Simulation summary

With r²SCAN on HSE06 geometries, we obtain for a calcium atom occupying a silicon lattice site in 4H-silicon carbide (4H polytype, charge -1, spin 1/2, on the quasi-cubic site of Si, about Cs symmetry, nucleus: C with 3 Si at 1.84 to 1.86 Å and 1 Ca at 2.23 Å, with the most spin) (remark: in a test radical the isotropic part was over 25% off the all-electron value) an isotropic ¹³C hyperfine coupling a of 106 MHz and an axial ¹³C hyperfine coupling b (A∥ = a + 2b) of 57.6 MHz. Calculations on substitutional mercury in carbon (C) [Fd-3m, no. 227] (charge -1, spin 1/2, about C3v symmetry, nucleus: C with 4 C at 1.54 to 1.57 Å, 4.7 Å from the atom with the most spin, mean of 3 alike) with r²SCAN on HSE06 geometries (remark: in a test radical the isotropic part was over 25% off the all-electron value) yield an isotropic ¹³C hyperfine coupling a of 8.56 MHz and an axial ¹³C hyperfine coupling b (A∥ = a + 2b) of 0.65 MHz.